formula  symmetry  functional  calculated energy band gap [eV]
monoclinic AuPd4Sn  Pm, monoclinic  MS-PBEl  0.00